Simulation summary

We ran DFT-HSE06 on N on O's site next to N on O's site in monoclinic HfO2 (P21/c) (in its lowest form at each charge) (remark: the spin is unsure; the supercell may bias an open shell's anisotropy; not checked against measurements) and found that its change in formation energy at a hydrostatic volume change of -1.5% (charge +2, Fermi level at the valence band top) is 75 meV, its change in formation energy at a hydrostatic volume change of +1.5% (charge +2, Fermi level at the valence band top) is -92 meV, its change in formation energy at -2% biaxial strain in the (001) plane (charge +2, Fermi level at the valence band top) is 3 meV, its change in formation energy at +2% biaxial strain in the (001) plane (charge +2, Fermi level at the valence band top) is -148 meV, its change in formation energy at -1% strain under uniaxial stress along [100] (charge +2, Fermi level at the valence band top) is -12 meV and its change in formation energy at +1% strain under uniaxial stress along [100] (charge +2, Fermi level at the valence band top) is 9 meV.
When an O atom (bonded to 1 Ga and 3 Zn; 2.85 Å from the defect) at an O vacancy holding one H (charge +1; as H on metal; the missing O was bonded to 1 Ga and 3 Zn; nearest metals Ga at 1.7 Å, Zn at 2.0 Å, Zn at 2.3 Å, Zn at 2.4 Å and Zn at 3.4 Å) in a-GaZnO (Ga:Zn = 1:5) is calculated with DFT-r2SCAN (remark: such values missed their lab check; a learned potential made the glass), the quadrupole coupling C_Q of ¹⁷O is 3.19 MHz and the field-gradient asymmetry η is 0.17.
We ran ωB97M-V with measured sublimation enthalpies on the reaction Ir(EtCp)(chd)(g) + 3/2 O3(g) → Ir(s) + cyclo[C(CHCH3)CHCHCHCH](g) + C6H6(g) + 3/2 O2(g) + 3/2 H2O(g) (chd: 1,3-cyclohexadiene) (remark: this method missed its lab check) and found that its reaction enthalpy at 298 K is -5.81 eV.
When the reaction N-H* + WF6 → N-WF5* + HF (first ligand exchange) on NH2-covered α-cristobalite SiO2(101) (coverage 4.9 nm⁻²) (1.63 nm² cell) is calculated with r2SCAN+rVV10 (remark: the surface is metastable, as it has a lower form), the calculated gap of the thin slab with its surface states (before the step) is 5.43 eV and the calculated gap of the thin slab with its surface states (after the step, with any gaseous product gone) is 1.91 eV.
When thermal ALD of TiN on N/Ti-terminated TiN(100) from TiCpCl3, then (CH3)3CNH2 (doses: 10 Pa for 2 s then 100 Pa for 10 s, with 5 s purges) is calculated with a mean-field microkinetic model on rev-vdW-DF2 (worse than guessing on published processes) (remark: this model missed its lab check; the model lacks some of a nitride's states, so a lack of growth may be false; the model has no sink for the precursor's carbon, so any that stays limits growth; no growth of TiN, with solid C favoured; that may be false, as this functional puts deposition too far uphill), the net N growth per cycle (200 °C) is 0.00 atoms/nm², the net Ti growth per cycle (200 °C) is 0.00 atoms/nm², the net N growth per cycle (300 °C) is 0.00 atoms/nm², the net Ti growth per cycle (300 °C) is 0.00 atoms/nm², the net N growth per cycle (400 °C) is 0.030 atoms/nm² and the net Ti growth per cycle (400 °C) is 0.030 atoms/nm².
When the reaction ZnEt2 → ZnEt* + Et* (dissociative adsorption) on monolayer h-BN (1.35 nm² cell) is calculated with rev-vdW-DF2//r2SCAN+rVV10 (remark: not checked against measurements), the adsorption energy before reaction (negative if bound) is -0.46 eV and the reaction energy (from the separated reactants to the product) is 0.86 eV.
We ran PBEsol (partly with r2SCAN force constants) + T-matrix and Boltzmann transport on substitutional Bi in cubic carbon (Fd-3m) (neutral, 1 unpaired electron, 1e20 defects/cm³) (remark: the same calculation in r2SCAN missed its lab check; leaves out scattering by the defect's spin or reorientation; from a small supercell, whose images affect the defect strongly) and found that its mean phonon-defect scattering rate from the mass change alone (4 THz) is 50 ns⁻¹, its mean phonon-defect scattering rate from the mass change alone (6 THz) is 1300 ns⁻¹, its mean phonon-defect scattering rate from the mass change alone (8 THz) is 160 ns⁻¹, its mean phonon-defect scattering rate from the mass change alone (12 THz) is 67 ns⁻¹, its mean phonon-defect scattering rate from the mass change alone (16 THz) is 53 ns⁻¹ and its mean phonon-defect scattering rate from the mass change alone (24 THz) is 80 ns⁻¹.
We ran r2SCAN with HSE06 band edges on Ga-site Ta in cubic ordered Ga0.875Al0.125As (F-43m) (an ordered alloy, on the 4a site with 4 As neighbours at a mean 2.46 Å) (remark: a charge may not be stable) and found that its highest stable charge is 2 e.
We ran DFT-PBEsol on the band of the symmetric Si-H stretch of SiH2 bonded to two Si (one mode per cell) at the reacting site after the step Si2H6(g) → Si2H5* + H* (at two neighbouring top atoms (bare Si and bare Si)) on otherwise H-passivated (111) surface of Si (1.2 nm² cell) (remark: the product may have lower forms) and found that its mean length of the stretching bonds is 1.504 Å.
We ran DFT (LDA) on Pca2₁ ZrO2 with La on 6.25% and Ta on 6.25% of the cation sites ((001) film at -2% biaxial strain, one quasi-random Zr28La2Ta2O64 cell, uniform polarization reversal through the tetragonal structure) (remark: the same calculation in r2SCAN+rVV10 missed its lab check; real films switch at far lower fields) and found that its intrinsic coercive field from the path's steepest slope (forward) is 7.8 MV/cm and its intrinsic coercive field from the path's steepest slope (backward) is 7.2 MV/cm.
We ran RPBE//r2SCAN+rVV10 on the ligand transfer F* + AlCl2(CH3) → Cl* + AlFCl(CH3), which hands Cl to a top Zr atom (originally bonded to 5 F and 3 O) on fluorine-terminated m-ZrO2(-111) with a F surface density of 18.0 nm⁻² (1.33 nm² cell) (remark: not checked against measurements; the starting site has a lower form; the surface is metastable, as it has a lower form) and found that its energy of the most strongly bound state found (relative to the separated reactants) is -0.19 eV and its reaction energy (from the most strongly bound state found to the separated products) is 0.51 eV.
We ran r2SCAN+rVV10 on the reaction B-O + CH3OH → B-OCH3 + H-O of one molecule with one B-O bond in borophosphosilicate glass (BPSG) with 3 B and 2 P atoms per 14 Si atoms (Si28B6P4O75 cell) (at one 1.36 Å bond picked as typical, with the attacked B bonded to 3 O, and the leaving O to 1 B and 1 Si at an angle of 139° to the bond) (remark: not checked against measurements; the glass is a bond-switching model; other bonds change too) and found that its energy of the molecule beside the bond before it reacts (relative to the free gas and the empty glass) is -0.51 eV.